DFT results

Crystal; Symmetry; Case; Functional; Remark; γ_surf [J m-2]; experimental value
SiO2; I41/amd; (100) surface, 7.0 Å film; BKS (force field); -; 3.08; SiO2 (phase not stated): mean surface energy = 0.287 J/m²
MgGeO3; C2/m; (001) surface, 11.9 Å film; PBE; -; 0.86; -
ThGeO4; No. 141; (1 1 0) slab, film thickness 12.8 Å; r2SCAN+D3(BJ); -; 1.34; -
monoclinic CoGe; C2/m; (100) surface, 11.6 Å film; BLYP; doubtful: it includes the strain energy of another functional's geometry; 1.03; -
half-Heusler ScAuSn; No. 216; (1 1 0) slab, film thickness 4.5 Å; vdW-DF-C09; doubtful: it includes the strain energy of another functional's geometry; 1.51; -
beta-FeB; Pnma; (001) surface, 8.0 Å film; MACE-MPA-0 (machine-learned potential); -; 2.82; -
CdCoF4; No. 65; (0 1 0) slab, film thickness 6.9 Å; RPBE; -; 0.38; -
NaFeAs; P4/nmm; (100) surface, 5.8 Å film; PET-MAD-S 1.6 (machine-learned potential); -; 1.11; -
ThCr2Si2-type BaPd2As2; I4/mmm; (100) surface, 4.5 Å film; PET-OMAD-S (machine-learned potential); -; 0.64; -
BeGeAs2; No. 160; (11-20) slab, film thickness 9.7 Å; PBE; -; 0.71; -
Cu; Fm-3m; (110) surface, 7.5 Å film; PBEsol; -; 1.91; Cu (Fm-3m): mean surface energy = 1.67 J/m²
ordered Hf0.5Ti0.5C; No. 166; (10-10) slab, film thickness 5.5 Å; PBE; -; 3.82; -